Calculated properties

Within r2SCAN on r2SCAN+rVV10 geometries, a freestanding Ga2O3 membrane with (010) faces and 10 cation layers, taken from the β polymorph (C2/m) (indexed on a 12.2 × 3.0 × 5.8 Å cell, with 7 H2O taken up on each face per 69 Å² cell) (remark: not checked against measurements) is found to have an energy relative to the bulk β (C2/m) phase and free H2O at 0 K of -107.0 meV per cation.